Calculated properties

hexagonal Tl3AsO4 [P6_3]
functional: r2SCAN+rVV10
net spin moment: 0.0 μB/atom